Hf3Se4(010) (space group #12), 8.9-Å-thick slab by r²SCAN → average nearest-neighbor distance 2.607 Å, film thickness measured between the outermost atomic centers 8.067 Å, minimum atomic pair distance r_min 2.533 Å
ZrPd2In, (110) thin film, slab thickness of about 9 Å by r²SCAN → electronic density of states near the Fermi level (within about 0.2 eV) 0.631 states/eV per atom
Mg2CdZnTe4 (space group #8) by MACE-MPA-0 (machine-learned potential) → ΔHf -0.68 eV per atom
Mg2ZnNiF8 (space group #2) by r²SCAN → largest local spin magnetic moment μ_spin 1.768 μ_B
Ti3B4(100) (space group #71), 7.6-Å-thick slab by GGA-PBEsol → E_surf 3.80 J/m²
TiPdAu (space group I4mm), (110) surface, 9.4 Å film by GGA-PBEsol → electron work function 4.70 eV
IrPt (space group P4/nmm), (100) surface, 9.6 Å film by vdW-DF → electronic density of states near the Fermi level (within about 0.2 eV) 1.472 states/eV per atom
Mg2Pd3Cu3 (space group #47), neutral Cu-on-Mg antisite (Cu_Mg), 32 atoms per supercell, pure elements as reference by HSE (remark: doubtful: it includes the strain energy of another functional's geometry) → defect formation enthalpy ΔHf 1.22 eV
CaRhCoP2 (space group #119), neutral Rh-on-Co antisite (Rh_Co), 25 atoms per supercell, pure elements as reference by GGA-PBEsol → defect formation enthalpy ΔHf -0.41 eV
Sc3Ag4Ge2 (space group P31m), neutral Ge vacancy, 27-atom cell, from the pure elements by r2SCAN+rVV10 (remark: doubtful: it includes the strain energy of another functional's geometry) → defect formation enthalpy ΔHf 2.58 eV
CoCu6Al(11-20) (space group #166), 8.0-Å-thick slab by HISS → magnetization M 0.24 μ_B/atom
Na2MnZrSe4 (space group #10), neutral Na-site vacancy (V_Na) (site 1 of 2), 32 atoms/cell by HSE (remark: not the ground state) → computed widest DOS gap near the Fermi level EF 0.798 eV, computed HOMO-LUMO gap 0.000 eV, net spin magnetisation per cell 19 μ_B, largest local spin magnetic moment μ_spin 4.451 μ_B